First-principles data

## MnCo2 (P-3m1, No. 164), He_{i} center
r²SCAN results
E_bind (single He interstitial): -4.45 eV
volume occupied by a single inserted He atom: 9.2 Å3
change in total magnetic moment of the cell on adding one He atom: 0.65 μB

## Mg4VO5 (I4/m, No. 87)
r²SCAN results
maximum local magnetic moment: 2.17 μB
magnetization: 0.00 T
ferromagnetic stabilization energy relative to the lowest competing magnetic order: -52 meV per magnetic atom

## Y4IrSe3 (Cmmm, No. 65)
r²SCAN+rVV10 results
bulk modulus: 74 GPa

## NdIr2Ge2 (P4/nmm, No. 129)
r²SCAN results
ρ: 12.25 g/cm3
decomposition energy (negative if stable): -62 meV per atom
electronic density of states at the Fermi level N(EF): 0.49 per eV per atom

## LiTi4O8 (Cm, No. 8)
r²SCAN results
remark: the magnetic order is undecided
maximum local magnetic moment: 0.21 μB
magnetization: 0.08 T
magnitude of the spin polarisation of the Fermi-level density of states: 99 %
ferromagnetic stabilization energy relative to the lowest competing magnetic order: 8 meV per magnetic atom

## (100)-oriented Nd4GeS3 surface (I4/mmm, No. 139)
r²SCAN results
r²SCAN adsorption energy E_ads of molecularly adsorbed NH3: -0.80 eV

## ScFeSi (Pnma)
r²SCAN+rVV10 results
mean atomic volume: 15.3 Å^3/atom

## (10-14)-oriented TlBO3 surface (R-3c, No. 167)
r²SCAN+rVV10 results
semilocal EA: 5.95 eV
E_vac − E_VBM (semilocal DFT): 7.18 eV

## LaAu2Zn4 (P4_2/mnm, No. 136)
r²SCAN results
calculated band gap: 0.00 eV

## (101)-oriented SrAl4 surface (I4/mmm, No. 139)
r²SCAN results
surface formation energy: 0.90 J/m²

## BaMnSbF (P4/nmm, No. 129)
r²SCAN+rVV10 results
formation energy: -2.10 eV per atom

## chalcopyrite BeSiAs2
HSEsol results
calculated smallest direct band-gap energy Eg,dir: 1.55 eV
calculated SOC-corrected band gap: 1.44 eV
ρ: 4.19 g/cm3
decomposition energy (negative if stable): -118 meV per atom